Calculated properties

Q: What does transition-state theory on optB88-vdW//r2SCAN+rVV10 give for the reaction [CH3O3S]* + MoCl5 → Cl* + [CH3O3S]MoCl4 at a full inhibitor layer of methanesulfonic acid (bound by MeSO3H + OH* → CH3SO3* + H2O; 3.6 per nm²), less one molecule per cell, on amorphous Al2O3 with 7.2 OH per nm² (1.11 nm² cell, gas at 10 Pa) (remark: not checked against measurements; from a constrained structure, not a true saddle; one patch of a glass that a learned potential made; the slab has a lower form; with estimated vibrations)?
A: The log10 of the forward rate constant from the adsorbed state (s⁻¹) at 400 °C is 5.9.

Task: estimate the transition-state theory on ωB97M-V//r2SCAN+rVV10 result for the reaction [C4H9O3P]H* + Hf(NMe2)4 → [C4H9O3P]Hf(NMe2)3* + HNMe2 (Hf(NMe2)4 = tetrakis(dimethylamido)hafnium) at a full inhibitor layer of butylphosphonic acid (bound by BuPO3H2 + OH* → PC4H10O3* + H2O; 3.3 per nm²), less one molecule per cell, on a-HfO2 with an OH site density of 6.7 sites/nm² (lateral cell area 1.19 nm², under 10 Pa of gas) (remark: not checked against measurements; from a constrained structure, not a true saddle; one patch of a glass that a learned potential made; the top may be a constrained point on the way into the layer; the true top may be higher; with estimated vibrations).
Answer: log10 of the forward rate constant from the adsorbed state (s⁻¹) at 250 °C 4.2

Task: estimate the transition-state theory on rev-vdW-DF2//r2SCAN+rVV10 result for the reaction [C2H5O]* + Ru(EtCp)2 → EtCp* + [C2H5O]Ru(EtCp) (Ru(EtCp)2 = bis(ethylcyclopentadienyl)ruthenium) at a full inhibitor layer of ethanol (bound by EtOH → C2H5O* + ½ H2; 6.7 per nm²) on pristine (100) surface of TiN (lateral cell area 1.78 nm², under 10 Pa of gas) (remark: not checked against measurements; from a constrained structure, not a true saddle; with estimated vibrations).
Answer: log10 of the forward rate constant from the adsorbed state (s⁻¹) at 250 °C -71.3

Q: What does transition-state theory on ωB97M-V//r2SCAN+rVV10 give for the reaction [C2H3O2]* + Ru(dmpd)2 → dmpd* + [C2H3O2]Ru(dmpd) (Ru(dmpd)2 = bis(2,4-dimethylpentadienyl)ruthenium) at a full inhibitor layer of acetic acid (bound by AcOH + NH2* → C2H3O2* + NH3; 4.3 per nm²), less one molecule per cell, on a-Si3N4 with 4.3 NH2/nm² and 4.3 NH/nm² (lateral cell area 1.16 nm², under 10 Pa of gas) (remark: not checked against measurements; from a constrained structure, not a true saddle; its edge-sharing tetrahedra may be unusually reactive; one patch of a glass that a learned potential made; the slab has a lower form; with estimated vibrations)?
A: The log10 of the forward rate constant from the adsorbed state (s⁻¹) at 250 °C is -31.7.

Task: estimate the transition-state theory on rev-vdW-DF2//r2SCAN+rVV10 result for the reaction [C6H17N2Si]* + HfCp(OMe)3 → OMe* + [C6H17N2Si]Hf(C5H5)(OMe)2* (HfCp(OMe)3 = (cyclopentadienyl)trimethoxohafnium) at a full inhibitor layer of bis(dimethylamino)dimethylsilane (bound by SiMe2(NMe2)2 → SiC6H17N2* + ½ H2; 1.9 per nm²) on bare Ru(0001) (1.57 nm² cell, gas at 10 Pa) (remark: not checked against measurements; from a constrained structure, not a true saddle; with estimated vibrations).
Answer: log10 of the forward rate constant from the adsorbed state (s⁻¹) at 250 °C -17.2

Q: What does transition-state theory on rev-vdW-DF2//r2SCAN+rVV10 give for the reaction O-[C4H12NSi]* + Mo(NtBu)2(NMe2)2 → O-Mo(NtBu)2(NMe2)* + [C4H12NSi]NMe2 (Mo(NtBu)2(NMe2)2 = bis(tert-butylimido)bis(dimethylamido)molybdenum) at a full inhibitor layer of bis(dimethylamino)dimethylsilane (bound by SiMe2(NMe2)2 + H* → SiC4H12N* + C2H7N; 2.1 per nm²), less one molecule per cell, on a-SiO2 with an OH site density of 4.1 sites/nm² (lateral cell area 1.45 nm², under 10 Pa of gas) (remark: not checked against measurements; one patch of a glass that a learned potential made; the reference layer relaxed to a lower form; the slab has a lower form; with estimated vibrations)?
A: The log10 of the forward rate constant from the adsorbed state (s⁻¹) at 250 °C is -8.8.

Q: What does transition-state theory on optB88-vdW//r2SCAN+rVV10 give for the reaction O-H* + HfCp2Me2 → O-Hf(C5H5)Me2* + CpH (HfCp2Me2 = bis(cyclopentadienyl)dimethylhafnium) on a-Ta2O5 with an OH site density of 4.7 sites/nm² (lateral cell area 1.27 nm², under 10 Pa of gas) (remark: r2SCAN+rVV10 missed its lab check on sticking probabilities; one patch of a glass that a learned potential made; the slab has a lower form; with estimated vibrations)?
A: The log10 of the forward rate constant from the adsorbed state (s⁻¹) at 250 °C is -0.4.

Task: estimate the transition-state theory on rev-vdW-DF2//r2SCAN+rVV10 result for the reaction O-[C3H9Si]* + HfCl4 → O-HfCl3* + [C3H9Si]Cl at a full inhibitor layer of (dimethylamino)trimethylsilane (bound by SiMe3(NMe2) + H* → SiC3H9* + C2H7N; 2.8 per nm²) on native copper oxide modeled as Cu2O(100) with 5.6 bridging OH nm⁻² (lateral cell area 1.43 nm², under 10 Pa of gas) (remark: not checked against measurements; with estimated vibrations).
Answer: log10 of the forward rate constant from the adsorbed state (s⁻¹) at 250 °C -10.9

Q: What does transition-state theory on optB88-vdW//r2SCAN+rVV10 give for the reaction [C2H3O2]* + Ru(tmm)(CO)3 → [C2H3O2]Ru(tmm)(CO)2* + CO (Ru(tmm)(CO)3 = tricarbonyl(trimethylenemethane)ruthenium) at a full inhibitor layer of acetic acid (bound by AcOH → C2H3O2* + ½ H2; 7.4 per nm²), less one molecule per cell, on clean W(110) (lateral cell area 1.48 nm², under 10 Pa of gas) (remark: not checked against measurements; a lower path may exist; an unconfirmed saddle; with estimated vibrations)?
A: The log10 of the forward rate constant from the adsorbed state (s⁻¹) at 250 °C is -9.3.

Task: estimate the transition-state theory on optB88-vdW//r2SCAN+rVV10 result for the reaction [C8H20NSi]* + HfCp(NMe2)3 → NMe2* + [C8H20NSi]Hf(C5H5)(NMe2)2* (HfCp(NMe2)3 = (cyclopentadienyl)tris(dimethylamido)hafnium) at a full inhibitor layer of butyl(dimethylamino)dimethylsilane (bound by SiMe2(nBu)(NMe2) → SiC8H20N* + ½ H2; 1.3 per nm²) on bare Cu(111) (1.48 nm² cell, gas at 10 Pa) (remark: not checked against measurements; a structure isn't fully relaxed; from a constrained structure, not a true saddle; with estimated vibrations).
Answer: log10 of the forward rate constant from the adsorbed state (s⁻¹) at 250 °C -13.3

Task: estimate the transition-state theory on rev-vdW-DF2//r2SCAN+rVV10 result for the reaction Mo(C6H6)2 → C12H11Mo* + H* (by C-H scission) on amorphous WO3 with 4.1 OH/nm² (model of the native oxide on W) (lateral cell area 1.46 nm², under 10 Pa of gas) (remark: this method missed its lab check on sticking probabilities; a higher saddle may lie on the way; a lower path may exist; an electron probably moves on adsorption; may be too low, as electrons probably enter the slab's coarsely sampled conduction band; one patch of a glass that a learned potential made; the adsorbed molecule is an ion; the path was followed in a higher electronic state; with estimated vibrations).
Answer: log10 of the forward rate constant from the adsorbed state (s⁻¹) at 250 °C -2.8

Task: estimate the transition-state theory on rev-vdW-DF2//r2SCAN+rVV10 result for the reaction Ru(tmm)(CO)3 → Ru(tmm)(CO)2* + CO* (Ru(tmm)(CO)3 = tricarbonyl(trimethylenemethane)ruthenium) at a full inhibitor layer of butanethiol (bound by BuSH → C4H9S* + H*; 5.1 per nm²), less one molecule per cell, on clean (001) surface of C54-type TiSi2 (lateral cell area 1.57 nm², under 10 Pa of gas) (remark: not checked against measurements; from a constrained structure, not a true saddle; the slab has a lower form; with estimated vibrations).
Answer: log10 of the forward rate constant from the adsorbed state (s⁻¹) at 250 °C -2.2

Q: What does transition-state theory on HSE06-D3(BJ)//r2SCAN+rVV10 give for the reaction BuSH → SBu* + H* (by S-H scission, opening one of the surface's Si-N bonds; BuSH = butanethiol) on amorphous Si2N2O with 1.7 NH2, 3.4 OH and 3.4 NH per nm² (1.18 nm² cell, gas at 10 Pa) (remark: r2SCAN+rVV10 missed its lab check on sticking probabilities; its edge-sharing tetrahedra may be unusually reactive; one patch of a glass that a learned potential made; the slab has a lower form; with estimated vibrations)?
A: The log10 of the forward rate constant from the adsorbed state (s⁻¹) at 250 °C is -3.6.

Q: What does transition-state theory on rev-vdW-DF2//r2SCAN+rVV10 give for the reaction H2 → H* + H* on clean Mo(110) (lateral cell area 1.12 nm², under 10 Pa of gas) (remark: r2SCAN+rVV10 missed its lab check on barriers)?
A: The log10 of the forward rate constant from the adsorbed state (s⁻¹) at 250 °C is 12.9, the log10 of the rate constant of the reverse reaction in s⁻¹ at 250 °C is 4.1 and the base-10 logarithm of the reactive sticking coefficient, 250 °C is 0.0.

Q: What does transition-state theory on ωB97M-V//r2SCAN+rVV10 give for the reaction Si-H* + SiMe3(NMe2) → Si-NMe2* + SiHMe3 (SiMe3(NMe2) = (dimethylamino)trimethylsilane) on Si(100)-(2×1) surface with one NH2 and one H per dimer and all NH2 groups aligned on one side of the row (lateral cell area 1.18 nm², under 10 Pa of gas) (remark: r2SCAN+rVV10 missed its lab check on sticking probabilities; a higher saddle may lie on the way; an unconfirmed saddle; from a constrained structure, not a true saddle; with estimated vibrations)?
A: The log10 of the forward rate constant from the adsorbed state (s⁻¹) at 250 °C is -5.0.